{"formula": "amorphous Al₂O₃ layer between (001)-oriented TaN electrodes", "case": "Al atom (bonded to 4 O at 1.78 to 1.90 Å and 1 N at 1.95 Å; 2.4 Å into the amorphous Al2O3 from the electrode's outer plane) in a stack", "xc": "LAK ΔSCF on r2SCAN geometries", "remark": "atoms' shifts narrowly missed their lab check; one small model of the interface; the stack has a lower, rebuilt form; the oxide's binding energies are probably too high", "Al 2p core-electron binding energy (CEBE) from the Fermi level, with one-line calibration to experiment [eV]": 76.03}